Simulation summary

According to r²SCAN+rVV10, tBuOH adsorbed on TiN(111), with a full layer of NH in the places of the next N (non-dissociative adsorption, θ = 1.08 nm⁻²) (remark: an idealized termination) has a net QTAIM charge of the adsorbate of -0.02 e and a ΔΦ_ads of 0.21 eV.

According to r²SCAN+rVV10, anatase TiO2 with 6 Sn for Ti in 8 formula units (one quasi-random cell, stress-free, space group C2/m) (remark: not checked against measurements) has an ECoN(Sn) of 6, a maximum displacement d_max of Sn from its ideal site of 0.04 Å and a maximum displacement d_max of O from its ideal site of 0.14 Å.

At the r²SCAN+rVV10 level, the 180° wall between polar domains on the (10-10) plane of wurtzite Ga0.935Sc0.065N (IDB* zigzag wall, one random alloy configuration, 216-site supercell) shows a cell length a (monodomain) of 3.198 Å and a c-axis lattice constant of the single-domain state of 5.188 Å.

According to HSE06 hybrid DFT, wurtzite Zn0.67Mg0.33O with uncompensated vacancies on 6.25% of the O sites (stress-free, one quasi-random Zn32Mg16O45 cell) (remark: the same calculation in r2SCAN+rVV10 missed its lab check) has a high-frequency relative permittivity ε_∞ perpendicular to c of 3.68 and an electronic dielectric constant along [0001] of 3.78.

At the r2SCAN meta-GGA level, Heusler Ni2ZrAl (remark: the lattice has imaginary phonons at 295 K in one or more functionals) shows a length of lattice vector a of 6.0839 Å. In experiments on it, a = 6.123 Å (Cu2MnAl type).

At the ωB97X-D3(BJ) level, the transition state of the gas-phase reaction Si(CH3)3(NHSi(CH3)3) + Si(OH)3(Si(OH)3) → Si(CH3)3(Si(OH)3) + Si(CH3)3(NHSi(OH)3) (singlet path; second reactant: a molecular model of an oxygen vacancy, which is an Si-Si bond; surface modeled: silica) shows an imaginary frequency magnitude of 62 1/cm and an overall charge on the first reactant's atoms by Hirshfeld (stockholder) partitioning of 0.20 e.

At the PBE0-D3(BJ)//ωB97X-D3(BJ) level, the gas-phase dissociative ionization e⁻ + NiO → Ni⁺ + O + 2 e⁻ (remark: not checked against measurements; the double hybrid and the other functionals disagree) shows a thermochemical reaction threshold ΔE(0 K) of 11.41 eV.

At the PBE0-D3(BJ)/SMD//B3LYP-D4 level, the CH3C(O)OOH + SiF(OH)(SiH3)2 reaction yielding CH3COOH + SiF(OH)(SiH3)(OSiH3) in water (1 M undissociated species in pure water, implicit solvent only) (remark: checked against only a few measurements) shows a Gibbs free energy of reaction at 25 °C of -521.7 kJ/mol.

At the DLPNO-CCSD(T)/CBS//B3LYP-D4 plus ωB97M-V/SMD solvation level, the aqueous reaction CH3COOH + W(O)2(OH)(OW(O)2(OH)) → W(O)2(OH)(OC(O)(CH3)) + W(O)2(OH)2 (undissociated molecules at 1 mol/L in pure water, no explicit solvent) (remark: checked against only a few measurements) shows a Gibbs free energy of reaction at 25 °C of 39.1 kJ/mol.

According to r2SCAN meta-GGA, yttrium-doped wurtzite Ga0.75Sc0.25N (12.5% of cation sites) (stress-free, single Ga30Sc12Y6N48 special quasirandom structure, collective polarization reversal through the hexagonal-BN-like intermediate) (remark: the same calculation in r2SCAN+rVV10 missed its lab check; real films switch at far lower fields) has an intrinsic switching field from the maximum slope of the energy path, forward of 18.7 MV/cm and an intrinsic coercive field for backward switching, from the steepest slope of the energy path of 18.9 MV/cm.

According to PBEsol ΔSCF on r²SCAN+rVV10 geometries, a surface Al atom (bonded to F and 3 N; 1.7 Å below the adsorbate-free surface's top heavy atom; one of 4 alike) beside reacted SiCl4 (split into Cl3Si (on F) and Cl (on Al)) on AlN(0001) with 3/4 ML of F (1 ML = one per top-layer Al atom) (coverage 1.00 × 10¹⁴ cm⁻²) (remark: its lab check passed, but had no case like this; the slab has an unscreened polarization field; the slab's own field lowers the top's lines by roughly 0.55 eV against the substrate's; its calibration, in a metal, may not carry over; other products may be lower) has an E_B(Al 2p3/2) (adsorbate-free surface E_vac = 0, calibrated to one experimental line) of 79.54 eV.

At the r²SCAN+rVV10 level, the reaction HfBr2* + F* + HBr(g) → HfBr3* + HF(g) at a top Hf atom (originally bonded to 5 F and 1 O) on amorphous-phase HfO2, θ(F) = 6.7 nm⁻² (periodic surface cell, 1.19 nm² in area) (remark: not checked against measurements; a state may be metastable; one patch of a glass that a learned potential made; the surface is metastable, as it has a lower form) shows a reaction energy of the ligand uptake step of 0.30 eV.